First-principles data

- Lu$_{2}$GeTe (R-3m): Boltzmann equation in the hybrid HSE06 HSE06 BTE fraction of phonon thermal conductivity arising from intermode tunneling at 300 K 0.63 %, avg. phonon linewidth/frequency (300 K, BTE, HSE06) 0.59 %
- NdAl3(BO3)4 (R32): Boltzmann equation in the hybrid HSE06 HSE06 BTE fraction of phonon thermal conductivity arising from intermode tunneling at 300 K 6.46 %, ratio of maximum to minimum directional lattice thermal conductivity at 300 K from the Boltzmann transport equation with HSE06 1.06, phonon thermal conductivity κ$_{ph}$ in the direction where it is lowest, from the Boltzmann equation with HSE06 at 300 K 9.01 W m⁻¹ K⁻¹, avg. phonon linewidth/frequency (300 K, BTE, HSE06) 1.09 %, directionally averaged HSE06 κ$_{L}$ at 300 K 9.4 W m⁻¹ K⁻¹
- GdTa$_{3}$O$_{9}$ (P2$_{1}$/m): Boltzmann equation in the hybrid HSE06 HSE06 BTE fraction of phonon thermal conductivity arising from intermode tunneling at 300 K 14.00 %, mean fractional phonon linewidth ⟨Γ/ω⟩ at T = 300 K from HSE06 2.6 %
- La$_{3}$GaO$_{6}$ (Cmc2$_{1}$): Boltzmann equation in the hybrid HSE06 HSE06 BTE fraction of phonon thermal conductivity arising from intermode tunneling at 300 K 14.01 %, ratio of maximum to minimum directional lattice thermal conductivity at 300 K from the Boltzmann transport equation with HSE06 1.74, phonon thermal conductivity κ$_{ph}$ at 300 K in the direction of poorest heat conduction, calculated with HSE06 2.04 W m⁻¹ K⁻¹, avg. phonon linewidth/frequency (300 K, BTE, HSE06) 2.80 %, HSE06-BTE ⟨κ$_{l}$⟩ at 300 K 2.73 W m⁻¹ K⁻¹